Calculated properties

According to LDA, HfPt2Se5Te [P3m1] has a density of states within about 0.2 eV of the Fermi level of 0.141 states/eV per atom.
At the WC level, MgYIr2Ga2 [P-3m1] shows a density of states within about 0.2 eV of the Fermi level of 0.299 states/eV per atom.
At the PBEsol level, Y2CuAu [Fm-3m] shows a density of states within about 0.2 eV of the Fermi level of 0.589 states/eV per atom, a mean Fermi velocity of 4.709 10⁵ m/s, a Drude plasma energy (mean over directions) of 4.373 eV and a resistivity times mean free path, ρλ (mean over directions) of 14.59 10⁻¹⁶ Ω m².
According to PBEsol, SnCd4Se2Te3 [R3m] has a density of states within about 0.2 eV of the Fermi level of 0.144 states/eV per atom, a shear modulus (Hill average) of 25.66 GPa, a Young's modulus (Hill average) of 67.33 GPa, a Poisson's ratio (Hill average) of 0.312, a longitudinal speed of sound in a polycrystal of 3.619 km/s and a transverse speed of sound in a polycrystal of 1.892 km/s.
At the MS2 level, Tl2WCl6 [Fm-3m] shows a density of states within about 0.2 eV of the Fermi level of 1.206 states/eV per atom.
At the SG4 level, WMo5 [C2/m] shows a density of states within about 0.2 eV of the Fermi level of 0.572 states/eV per atom.
At the r2SCAN level, MnPd8 [I4/mmm] shows a density of states within about 0.2 eV of the Fermi level of 0.875 states/eV per atom, a spin polarisation near the Fermi level of -28.38 % and a largest spin moment on one atom of 4.263 μB.
At the vdW-DF2 level, TiIr2In [P4/mmm] shows a density of states within about 0.2 eV of the Fermi level of 0.682 states/eV per atom and a mean Fermi velocity of 3.214 10⁵ m/s.
According to r2SCAN, Ta3NbAsBi3 [Cm] has a density of states within about 0.2 eV of the Fermi level of 0.316 states/eV per atom.
According to LDA, ZrNiSi [I4/mmm] has a density of states within about 0.2 eV of the Fermi level of 0.688 states/eV per atom.
According to LAK, Mg6CdZn [I4/mmm] has a density of states within about 0.2 eV of the Fermi level of 0.347 states/eV per atom.
According to PBEsol, TiW [P4/nmm] has a density of states within about 0.2 eV of the Fermi level of 1.450 states/eV per atom, a mean Fermi velocity of 3.275 10⁵ m/s, a Drude plasma energy (mean over directions) of 5.849 eV, a Drude plasma energy (in the basal plane) of 6.275 eV, a Drude plasma energy (along c) of 4.886 eV and a resistivity times mean free path, ρλ (mean over directions) of 5.866 10⁻¹⁶ Ω m².